r2SCAN meta-GGA run on In-Ga-Zn oxide (amorphous, 3:2:1 metal atomic ratio), O atom (bonded to 1 In, 1 Ga and 1 Zn at 1.86 to 2.13 Å), melt-quench model no. 2, without defects (remark: such values missed their lab check; a learned potential made the glass) finished: electric quadrupole coupling constant C_Q of the O-17 nucleus = 3.35 MHz, electric-field-gradient (EFG) asymmetry η = 0.63
scalar-relativistic LDA run on Ar + Ru system (two neutral atoms in free space), lowest state found, E(AB) − E(A) − E(B) (remark: not checked against measurements) finished: interatomic potential at 2 Å = 0.724 eV, interatomic potential at 2.2 Å = 0.170 eV, interatomic potential at 2.4 Å = 0.143 eV, interatomic potential at 2.6 Å = -0.024 eV, interatomic potential at 2.8 Å = -0.082 eV, interatomic potential at 3 Å = -0.095 eV
HSE06 (relaxed in HSE06) + transition-state theory with r²SCAN prefactors run on a-Ga2O3:H_i, number of atoms: 180, sample index: 6 (remark: a learned potential made the glass; the activation energy is too high, to judge by measurements) finished: log D (base 10, D in cm²/s) for the +1 charge state at 100 °C = -23.1, log D (base 10, D in cm²/s) for the +1 charge state at 200 °C = -18.7, log D (base 10, D in cm²/s) for the +1 charge state at 300 °C = -15.8, log D (base 10, D in cm²/s) for the +1 charge state at 400 °C = -13.7
r²SCAN+rVV10 on rescaled rev-vdW-DF2 geometries run on Ti in place of one Si atom 3.1 Å below the Si-terminated PtSi(011) surface, axes b < a < c (remark: the same calculation in rev-vdW-DF2 missed its lab check on pure metals) finished: Ti-for-Si substitution energy vs. solid titanium and silicon = -0.08 eV, segregation energy relative to the equivalent site 5.1 Å below the surface (negative if this site is favored) = -0.30 eV
HSE06 on r²SCAN geometries run on a-InGaZnO4 model prepared by cooling at 270 K/ps, O atom (bonded to 2 In, 1 Ga and 1 Zn; 3.37 Å from the defect) at interstitial H (charge -1; as a hydroxyl; nearest metals Zn at 2.3 Å, In at 2.5 Å, In at 2.6 Å, In at 2.7 Å and In at 2.9 Å) (remark: such values missed their lab check; a learned potential made the glass; metals trap two of the electrons, and in HSE06 such forms are almost never as stable as charge +1) finished: electric quadrupole coupling constant C_Q of the O-17 nucleus = 2.25 MHz
ωB97M-V//r²SCAN+rVV10 run on HNEtMe adsorbed on hydroxylated monoclinic HfO2(-111), with 2.3 terminal OH and 2.3 bridging OH per nm², molecularly adsorbed at 0.76 per nm² (remark: not checked against measurements) finished: energy of adsorption, negative when adsorption is favorable = -1.61 eV
LAK on r²SCAN geometries run on amorphous In-Zn-O with In:Zn = 1:1, O atom (bonded to 2 In and 2 Zn at 1.97 to 2.22 Å), melt-quench model no. 2, without defects (remark: such values missed their lab check; a learned potential made the glass) finished: electric quadrupole coupling constant C_Q of the O-17 nucleus = -1.55 MHz
r²SCAN+rVV10//rev-vdW-DF2 run on CH3CH(ads) → CH3(ads) + CH(ads) on Mo(111) (remark: the same calculation in rev-vdW-DF2 missed its lab check) finished: forward activation barrier from the adsorbed reactant = 0.77 eV
PBE0-D3(BJ)/SMD//B3LYP-D4 run on oxidation of the silicon–hydrogen bond of SiF3-H with H2O2 in aqueous medium, with 3 extra water molecules treated explicitly, 1 mol L⁻¹ etchant, oxidation via a multistep mechanism (remark: this method missed its lab check; the change with temperature is unreliable) finished: common logarithm of the transition-state theory (TST) rate per bond per second in 1 molar etchant at 80 °C = 2.7
transition-state theory on rev-vdW-DF2//r²SCAN+rVV10 run on NH2/NH-terminated β-Si3N4(0001) (6.0 and 6.0 nm⁻², respectively), etch step (*N)2(*NH)Si(NH2) + H2O(g) → (*N)2(*NH)Si(OH) + NH3(g) (H2O replacing NH2), 1.50 nm² surface cell (remark: r2SCAN+rVV10 missed its lab check on barriers) finished: log10 of the reaction rate per free site (s⁻¹) from the gas at 1 Torr and 25 °C = -18.5, log10 of the reaction rate per free site (s⁻¹) from the gas at 1 Torr and 250 °C = -9.9, log10 of the reaction rate per free site (s⁻¹) from the gas at 1 Torr and 600 °C = -5.2, common logarithm of the elementary-step rate constant in s⁻¹ at 25 °C, referenced to the adsorbed state = -14.1, common logarithm of the elementary-step rate constant in s⁻¹ at 250 °C, referenced to the adsorbed state = -3.0, common logarithm of the elementary-step rate constant in s⁻¹ at 600 °C, referenced to the adsorbed state = 2.8
r²SCAN+rVV10//rev-vdW-DF2 run on surface reaction AlH(CH3)2Cl_ads → AlH(CH3)2_ads + Cl_ads on CoAl(110), Al/Co termination (remark: the same calculation in rev-vdW-DF2 missed its lab check; no saddle, as the path falls straight to the products; the slab's lower magnetic state isn't used; further bonds break past the saddle; the top lies below the separated reactants or products) finished: E_max(proposed path) − E(adsorbed reactant) = -0.14 eV
r²SCAN+rVV10//rev-vdW-DF2 run on Mo(NH2)Br2(ad) → Mo(NH)Br2(ad) + H(ad) on β-Mo2N(001) (Mo/N-terminated) (remark: the same calculation in rev-vdW-DF2 missed its lab check) finished: forward activation barrier from the adsorbed reactant = 1.61 eV
B2GP-PLYP-D3(BJ)//ωB97X-D3(BJ) run on gas-phase ion-pair formation e⁻ + acnac → CH3C(O)CHC(CH3)NCH2⁺ + H⁻ + e⁻, parent molecule: the neutral radical of the 4-methylamino-3-penten-2-onato ligand (remark: not checked against measurements) finished: 0 K thermochemical limit for the reaction = 9.35 eV
r²SCAN + Boltzmann transport run on Ni3Sn intermetallic (P6_3/mmc) (remark: this method missed its lab check) finished: a-axis electron mean free path at 295 K, ρλ/ρph = 11.5 nm, phonon-limited electron mean free path at 295 K along the c axis, calculated as ρλ divided by the phonon-limited resistivity = 10.8 nm, λe along a (current-weighted, T = 295 K) = 12.7 nm, λe along c (current-weighted, T = 295 K) = 12.1 nm
RPBE run on Ge (Fd-3m), in biaxial tension in (111), equal strains in the plane, free along its normal finished: average in-plane true stress at 12% biaxial strain = 8.83 GPa, average in-plane true stress at 14% biaxial strain = 9.30 GPa, average in-plane true stress at 16% biaxial strain = 9.57 GPa, average in-plane true stress at 18% biaxial strain = 9.69 GPa, average in-plane true stress at 20% biaxial strain = 9.68 GPa, average in-plane true stress at 22% biaxial strain = 9.54 GPa
RPBE//rev-vdW-DF2 run on elementary step CH3OH* → CH3* + OH* on Si-terminated RhSi(011) in the MnP structure (b < a < c setting) (remark: a structure isn't fully relaxed) finished: forward activation barrier from the adsorbed reactant = 1.13 eV, transition-state energy relative to the gas-phase reactant = 0.81 eV
PBE0-D3(BJ) run on the gas-phase reaction [Ti(NEtMe)4]2 → 2 Ti(NEtMe)4 (remark: not checked against measurements; the dimer is a loose pair) finished: dissociation enthalpy at 298 K = 33.5 kJ/mol, molar reaction entropy Δ_rS_m at 298 K and 1 bar = 207 J/(mol K)
r²SCAN+rVV10 on rescaled rev-vdW-DF2 geometries run on Br in place of one Ru atom 0.3 Å below the Ru(10-11) surface, Br relaxes off the site (remark: the same calculation in rev-vdW-DF2 missed its lab check on pure metals) finished: ΔE for host + HBr(g) → host with Br replacing one Ru + ½ H2(g) + Ru(s) = -0.91 eV, segregation energy relative to the equivalent site 4.4 Å below the surface (negative if this site is favored) = -5.45 eV
r²SCAN+rVV10 run on Al2SiO5 (amorphous), reaction Al-O + HF → Al-F + H-O of one molecule with one Al-O bond, for a single typical 1.8 Å bond, target Al 4-fold coordinated by O, leaving O attached to 1 Si and 2 Al at 92° and 138° to the bond (remark: barely checked against measurements; a learned potential made the glass; other bonds change too; probably about 0.2 eV too low, to judge by coupled cluster on molecules; the search is unsure in glasses with a metal) finished: TS energy (relative to the isolated molecule and bare glass) = 1.09 eV, Ea (from the molecule's lowest state next to the bond) = 0.47 eV
RPBE on rescaled r²SCAN geometries run on CuAl2 (copper dialuminide) (I4/mcm), free-standing [110] nanowire (d = 0.95 nm), 42-atom Al28Cu14 repeat unit (remark: this method missed its lab check on elements' work functions) finished: work function = 4.11 eV
a collision-limit estimate on PBE0-D3(BJ) run on gas-phase reaction GaMe2(CH2SiMe3) → GaMe2 + CH2SiMe3 (remark: not checked against measurements) finished: log10 of an upper bound on the high-pressure rate constant in s⁻¹ at 200 °C = -15.1, log10 of an upper bound on the high-pressure rate constant in s⁻¹ at 300 °C = -9.0, log10 of an upper bound on the high-pressure rate constant in s⁻¹ at 400 °C = -4.8
r²SCAN+rVV10 run on free-standing (01-11) film of 6 cation layers cut from hexagonal (P-3m1) La2O3, indexing cell: 3.9 × 3.9 × 6.1 Å, in-plane lattice: relaxed, reference area: as cut, surfaces: bare (remark: not checked against measurements; the k-mesh can miss a band edge) finished: energy from the valence band maximum to the vacuum level (average of both surfaces) = 5.17 eV, average electron affinity (EA) of the top and bottom surfaces = 1.23 eV, calculated bandgap energy (counting any surface states) = 3.93 eV
HSE06 ΔSCF on r²SCAN geometries run on amorphous In-Ga-Zn oxide (In:Ga:Zn = 1:1:2), In atom (with a share of the trapped electrons; neighbours O at 2.12, 2.35 and 2.44 Å; nearest metal Zn at 2.85 Å; 2.89 Å from the defect) at interstitial H (charge -1; as a hydroxyl; nearest metals Zn at 2.3 Å, Zn at 2.5 Å, Zn at 2.6 Å, In at 2.9 Å and Zn at 2.9 Å) (remark: not checked against measurements; a learned potential made the glass; it may ionize in a larger cell; metals trap two of the electrons, and in HSE06 such forms are almost never as stable as charge +1; includes a lasting rearrangement of the glass; without the cell's charged background, about 0.2 eV higher per unit of positive charge) finished: indium 3d core-level binding energy minus its mean value in the film without defects = -0.70 eV
PBEsol ΔSCF on r²SCAN geometries run on HfZrO4 (HZO) (Pc), F atom occupying an O lattice site complexed with a N atom occupying an O lattice site (F_{O}–N_{O}), polar orthorhombic phase, Hf and Zr in alternate (001) planes, charge +2, on the O site with 2 Hf at 2.04 to 2.13 Å and 1 Zr at 2.17 Å and the O site with 2 Zr at 2.04 to 2.16 Å and 1 Hf at 2.13 Å, atom: F with 2 Hf at 2.15 to 2.23 Å, 1 Zr at 2.38 Å and 4 O at 2.51 to 2.71 Å, part of the defect (remark: such values missed their lab check, which had only other elements) finished: F 1s binding energy minus that of fluorine substituting for oxygen in charge state +1 = -0.02 eV
B2GP-PLYP-D3(BJ)//ωB97X-D3(BJ) run on the gas-phase dissociative ionization e⁻ + SiEt2 → SiEt + C2H5⁺ + 2 e⁻ (remark: not checked against measurements) finished: 0 K thermochemical limit for the reaction = 10.98 eV
r²SCAN+SOC + Boltzmann transport with a constant mean free path run on YCu2Si2 (I4/mmm), r2SCAN structure (remark: not checked against measurements) finished: three-axis-averaged transverse orbital Δρ/ρ(0) at Bℓ = 100 T nm (ℓ the mean free path) = 0.73 %, three-axis-averaged transverse orbital Δρ/ρ(0) at Bℓ = 1000 T nm (ℓ the mean free path) = 23 %, three-axis-averaged longitudinal orbital magnetoresistance at Bλ = 100 T·nm = 0.58 %, three-axis-averaged longitudinal orbital magnetoresistance at Bλ = 1000 T·nm = 20 %
HSE06 on r²SCAN geometries run on In-Ga-Zn oxide (amorphous, 1:4:1 metal atomic ratio), Ga atom (with a share of the trapped electrons; neighbours O at 1.86, 1.89 and 1.97 Å; nearest metal In at 2.77 Å; 1.41 Å from the defect) at an O vacancy holding one H (charge -1; as H on metal; the missing O was bonded to 1 In and 2 Ga; nearest metals Ga at 1.4 Å, In at 1.9 Å, Ga at 2.1 Å, In at 3.4 Å and Ga at 3.5 Å) (remark: such values missed their lab check; a learned potential made the glass; metals trap two of the electrons, and in HSE06 such forms are almost never as stable as charge +1) finished: ⁷¹Ga quadrupolar coupling constant C_Q = -18.6 MHz, electric-field-gradient (EFG) asymmetry η = 0.75
scalar-relativistic Hartree-Fock run on Cd + Tl system (two neutral atoms in free space), head-on approach along the lowest potential curve found, at the stated c.m. energy (remark: not checked against measurements; lacks spin-orbit coupling, which matters here) finished: distance of closest approach r0 at E = 1 eV = 2.499 Å, distance of closest approach r0 at E = 3 eV = 2.196 Å, distance of closest approach r0 at E = 10 eV = 1.870 Å, distance of closest approach r0 at E = 30 eV = 1.584 Å, distance of closest approach r0 at E = 100 eV = 1.292 Å
HSE06 hybrid DFT run on wurtzite gallium nitride, Zr atom occupying a Ga lattice site (Zr_{Ga}), lowest-energy configuration for each charge state (remark: not checked against measurements) finished: relaxation volume for q = +1, EF at the VBM = 7.8 Å³, relaxation volume for q = +1, EF at the CBM = 13.9 Å³, gradient of formation energy against tensile biaxial strain, (001) plane, charge +1, p-type limit (EF at VBM) = -208 meV/%, dE_f/dε (uniaxial stress ∥ [100], tensile ε > 0, q = +1, EF = E_VBM) = -71 meV/%
r²SCAN on r²SCAN+rVV10 geometries run on clean W(110), surface W atom (bonded to H and 10 W, and to 2 C of the adsorbate; 0.1 Å above the adsorbate-free surface's top heavy atom) beside intact adsorbed acetylacetone (enol), θ = 0.88 nm⁻² finished: net Bader charge of the tungsten atom in the ground state = 0.19 e, final-state Bader charge of W, including the core-hole charge = -0.39 e
PBEsol on r²SCAN+rVV10 geometries run on a free-standing (110) film of 8 cation layers cut from monoclinic (P21/c) ZrO2, with 4 H2O taken up on each face per 39 Å² cell (remark: not checked against measurements) finished: total energy referenced to the bulk monoclinic (P21/c) crystal and isolated H2O molecules at T = 0 K = -206.3 meV per cation
RPBE//rev-vdW-DF2 run on surface-bound CNH on (10-11)-oriented hexagonal MoSi2 with silicon termination (remark: the same calculation in rev-vdW-DF2 missed its lab check) finished: ΔEf (vs. CH4(g), NH3(g), H2(g)) = 2.37 eV